Simulation summary

Compound & Symmetry & Method & Mean Bader charge (Rb) [e] & Mean Bader charge (Ce) [e] & Mean Bader charge (Sc) [e] & Mean Bader charge (Se) [e] \\
\hline
Rb2CeSc2Se6 & C2/m, monoclinic & r2SCAN+rVV10 & 0.81 & 1.85 & 1.82 & -1.18 \\